First-principles data

At the ωB97X-D3(BJ) level, the gas-phase ligand exchange TiBr4 + SiH2Cl2 → TiBr3Cl + SiH2BrCl shows an entropy change of the reaction at 298 K and 1 bar of 20.7 J/(mol K) and a ZPE contribution to the enthalpy of reaction of -0.1 kJ/mol. According to ωB97X-D3(BJ) (ωB97X-V for some structures), the gas-phase oxidative addition Ru(PhEt) + NH3 → RuH(PhEt)(NH2) (PhEt: ethylbenzene) has an entropy change of the reaction at 298 K and 1 bar of -165.6 J/(mol K) and a ZPE contribution to the enthalpy of reaction of 6.6 kJ/mol. According to ωB97X-D3(BJ), the gas-phase reaction Hf(CH3O)(MeCp)2(CH3) + Si(OH)(NH2)3 → Hf(OSi(NH2)3)(CH3O)(MeCp)2 + CH4 (second reactant: a molecular model of a silanol on nitride; surface modeled: silicon nitride) has an entropy change of the reaction at 298 K and 1 bar of -55.9 J/(mol K) and a ZPE contribution to the enthalpy of reaction of -0.4 kJ/mol. At the ωB97X-D3(BJ) level, the gas-phase reaction Ru(C2H5)Cp(CO) + SiH3NHSiH3 → RuH(N(SiH3)2)(C2H5)Cp(CO) (second reactant: a molecular model of an imide bridge; surface modeled: silicon nitride) (remark: a species has a lower, rearranged form) shows an entropy change of the reaction at 298 K and 1 bar of -206.0 J/(mol K) and a ZPE contribution to the enthalpy of reaction of 6.7 kJ/mol. At the ωB97X-D3(BJ) level, the gas-phase protolysis MoOCl3 + CH3OH → MoO(CH3O)Cl2 + HCl shows an entropy change of the reaction at 298 K and 1 bar of -21.7 J/(mol K) and a ZPE contribution to the enthalpy of reaction of -9.9 kJ/mol. According to ωB97X-D3(BJ), the gas-phase reaction CoCp(CO)2 + Si(OH)4 → Co(OSi(OH)3)(CO)2 + CpH (second reactant: a molecular model of a silanol, in a model with no Si-H; surface modeled: silica) (remark: the new group bends back onto the metal, which a surface may not allow) has an entropy change of the reaction at 298 K and 1 bar of 30.1 J/(mol K) and a ZPE contribution to the enthalpy of reaction of -8.3 kJ/mol. According to ωB97X-D3(BJ), the gas-phase insertion Al(CH3CH(CH3)O)(CH3)2 + SiH2 → Al(CH3CH(CH3)O)(SiH2CH3)(CH3) has an entropy change of the reaction at 298 K and 1 bar of -168.8 J/(mol K) and a ZPE contribution to the enthalpy of reaction of 18.8 kJ/mol. According to ωB97X-D3(BJ), the gas-phase reaction HfI4 + SiF(OH)(OSiH3)2 → Hf(OSiF(OSiH3)2)I3 + HI (second reactant: a molecular model of a silanol beside a fluoride; surface modeled: silica) has an entropy change of the reaction at 298 K and 1 bar of -47.9 J/(mol K) and a ZPE contribution to the enthalpy of reaction of -10.0 kJ/mol. According to ωB97X-D3(BJ), the gas-phase insertion Pt(CH3)2(cod) + SiH2 → Pt(SiH2CH3)(CH3)(cod) (cod: 1,5-cyclooctadiene) has an entropy change of the reaction at 298 K and 1 bar of -151.0 J/(mol K) and a ZPE contribution to the enthalpy of reaction of 15.4 kJ/mol. According to ωB97X-D3(BJ), the gas-phase ligand exchange SiH2Cl2 + Al(N(CH3)2)3 → SiHCl2N(CH3)2 + AlH(N(CH3)2)2 has an entropy change of the reaction at 298 K and 1 bar of 27.7 J/(mol K) and a ZPE contribution to the enthalpy of reaction of -1.4 kJ/mol. At the ωB97X-D3(BJ) level, the insertion reaction SiHCl3 + SiF2 → SiHCl2SiClF2 in the gas phase shows an entropy change of the reaction at 298 K and 1 bar of -159.7 J/(mol K) and a ZPE contribution to the enthalpy of reaction of 6.6 kJ/mol. According to ωB97X-D3(BJ), the formation of PtHCl2I(CO) from PtCl2(CO) and HI by gas-phase oxidative addition (remark: a species has a lower, rearranged form) has an entropy change of the reaction at 298 K and 1 bar of -141.0 J/(mol K) and a ZPE contribution to the enthalpy of reaction of 7.3 kJ/mol.